rev-vdW-DF2 run on diffusion of sulfur in bulk iridium (remark: the same calculation in r2SCAN missed its lab check) finished: Em of the substitutional S–Ir vacancy pair = 1.92 eV